Computed values

wurtzite AlN [P63mc], P on N's site, charge +1, spin 1/2, about C3v symmetry, nucleus: Al with 3 N at 1.85 to 1.88 Å and 1 P at 2.22 Å, 2.22 Å from the atom with the most spin, mean of 3 alike by PBEsol on HSE06 geometries (remark: the isotropic part lacks core polarization) => isotropic ²⁷Al hyperfine coupling a -9.24 MHz, axial ²⁷Al hyperfine coupling b (A∥ = a + 2b) 1.35 MHz
hydroxylated (-111) face of monoclinic-phase ZrO2 bearing 4.5 bridging OH groups per square nanometer, surface Zr atom (bonded to 6 O, and to F of the adsorbate; 1.4 Å below the adsorbate-free surface's top heavy atom; one of 2 alike) beside reacted F2 (split into 2 × F (on Zr)), adsorbed at a surface density of 0.75 × 10¹⁴ per cm² by r2SCAN on r2SCAN+rVV10 geometries (remark: other products may be lower) => Bader charge of Zr (ground state) 2.69 e, Bader charge of Zr (with the core hole, counting its charge) 2.76 e
polar Pca2₁ phase of HfO2 with 3.12 cat.% Ba and compensating vacancies on 1.56% of O sites, (001) film, +3% biaxial strain, Hf31BaO63 SQS cell, homogeneous polarization switching via Pbcm with O crossing the cation planes by DFT (LDA) (remark: not checked against measurements) => switching barrier 152.6 meV per formula unit, energy of the reversed state relative to the start, with the dopants left in place -0.1 meV per formula unit, spontaneous polarization (half the charge switched along c) 68.6 μC/cm²
pair of neutral Sc and Fe atoms in vacuum, most stable electronic state found, E = 0 for the dissociated atoms by scalar-relativistic ωB97M-V (remark: not checked against measurements) => interaction energy (1.1 Å apart) 30.71 eV, interaction energy (1.2 Å apart) 16.91 eV, interaction energy (1.3 Å apart) 8.835 eV, interaction energy (1.4 Å apart) 4.448 eV, interaction energy (1.5 Å apart) 2.339 eV, interaction energy (1.6 Å apart) 0.932 eV
Mo(PF)F2(a) → Mo(PF)F(a) + F(a) on the Mo(110) facet by optB88-vdW//rev-vdW-DF2 (remark: this method puts whole depositions too far uphill) => reaction energy (each species adsorbed separately) -0.30 eV
SiO2(101) (α-cristobalite, single SiOH: 4.9 nm⁻²), F atom (bonded to Ge; accepting an H bond from O; one of 3 alike) of intact adsorbed GeF4, adsorbed at a surface density of 0.61 × 10¹⁴ per cm² by r2SCAN ΔSCF on r2SCAN+rVV10 geometries (remark: its lab check passed, but had no case like this; at best metastable, as a reacted form is lower) => core-level F 1s binding energy (from the vacuum level of the adsorbate-free surface, calibrated to one measured line) 692.15 eV
amorphous phase of In-Ga-Zn-O with 2:1:1 cation stoichiometry, O atom (bonded to 2 In, 1 Ga and 1 Zn at 1.88 to 2.40 Å), quenched, defect-free, sample ID 1 by LAK on r2SCAN geometries (remark: such values missed their lab check; a learned potential made the glass) => quadrupole coupling C_Q of ¹⁷O 3.27 MHz
monoclinic (P21/c) HfO2 with La on 6.25% of the cation sites and F on 3.12% of the anion sites, stress-free, one quasi-random Hf30La2O62F2 cell by hybrid DFT (HSE06) => mean static permittivity (at fixed strain) 18.0, lowest principal static permittivity (at fixed strain) 15.3, middle principal static permittivity (at fixed strain) 18.4, highest principal static permittivity (at fixed strain) 20.2